crystal	symmetry	method	max. atomic-sphere spin moment ms [μB]
Sn3MnCs2O8	R3m	r²SCAN+U	4.20